DFT results

EV93 gives ilmenite-type ZnTiO3 (space group R-3, #148) a calculated largest energy gap near the Fermi level of 3.212 eV and a calculated energy separation between the highest filled and lowest empty states of 3.212 eV. In the lab, it shows a band gap of 3.1 eV.
hybrid DFT (HSE06) gives neutral v_O in K2H2VOF5 (space group C2/c, #15) (supercell of 44 atoms) a calculated largest energy gap near the Fermi level of 3.223 eV, a calculated energy separation between the highest filled and lowest empty states of 3.223 eV, a total spin magnetic moment of the cell of 8 Bohr magnetons and a largest atomic spin magnetic moment of 1.634 Bohr magnetons.
HSEsol gives Pb_W in WAlO4 (space group C2/m, #12) (1/8 substitution) a calculated largest energy gap near the Fermi level of 2.192 eV and a calculated energy separation between the highest filled and lowest empty states of 2.192 eV.
hybrid DFT (HSE06) gives a neutral O vacancy (4-fold site) in Sc6ReO12 (space group R-3) (38-atom cell) a calculated largest energy gap near the Fermi level of 1.651 eV, a calculated energy separation between the highest filled and lowest empty states of 1.651 eV, a total spin magnetic moment of the cell of 4 Bohr magnetons and a largest atomic spin magnetic moment of 1.097 Bohr magnetons.
hybrid DFT (HSE06) gives TiSn3S6Se2 (space group C2, #5) a calculated largest energy gap near the Fermi level of 1.001 eV and a calculated energy separation between the highest filled and lowest empty states of 1.001 eV.
HISS gives a neutral Se-on-S antisite (site 3 of 3) in Mg2Cd6S3Se5 (space group Cm) (32-atom cell) a calculated largest energy gap near the Fermi level of 2.364 eV and a calculated energy separation between the highest filled and lowest empty states of 2.364 eV.
HSEsol predicts that Cd3Zn3S4Se2 (space group P-4m2, #115) has a calculated largest energy gap near the Fermi level of 2.055 eV and a calculated energy separation between the highest filled and lowest empty states of 2.055 eV.
DFT (r2SCAN) gives As substituting for O (next to 2 Zr) in Ruddlesden-Popper Ba2ZrO4 (space group I4/mmm) (1 in 20) (remark: doubtful: the cells may be in different spin or electronic states, so their differences needn't come from the stated change) a calculated largest energy gap near the Fermi level of 1.611 eV and a calculated energy separation between the highest filled and lowest empty states of 0.827 eV.